{"compound": "Z phase (CrTaN)", "method": "DFT-r2SCAN", "max. atomic moment [μ_B]": 0.89, "magnetic polarization J [T]": 0.00, "magnitude of the spin polarisation P at the Fermi energy [%]": 0.0}
{"compound": "CuNbI6", "space_group": "P2/m", "method": "DFT-HSE06", "computed E_g (direct) [eV]": 0.54}
{"compound": "TlSn2F5", "space_group": "P3", "method": "DFT-r2SCAN", "computed E_g (direct) [eV]": 3.52}
{"compound": "CaCu2Sn2 intermetallic", "space_group": "P4/nmm", "method": "DFT-r2SCAN", "computed electronic band gap [eV]": 0.00}
{"compound": "HgCH3Cl", "space_group": "P21/m", "method": "DFT-HSE06", "computed electronic band gap [eV]": 4.95}
{"compound": "KLuHf2O6", "space_group": "C2/m", "method": "r²SCAN+rVV10", "magnetic moment per atom [μB/atom]": 0.00}
{"compound": "LaWN3 (lanthanum tungsten nitride)", "space_group": "C2/m", "method": "DFT-r2SCAN", "E_f [eV per atom]": -1.06}
{"compound": "LiIrSn4 intermetallic", "space_group": "I4/mcm", "method": "DFT-r2SCAN", "E_f [eV per atom]": -0.28}